Calculated properties

| Compound | Symmetry | Functional | Volume [Å³ per atom] |
|---|---|---|---|
| Sr2Zn3(PO4)2(TeO3)2 | #14 | r²SCAN | 13.6 |
| Ce2SCl4 | C2/c | r²SCAN+U | 25.9 |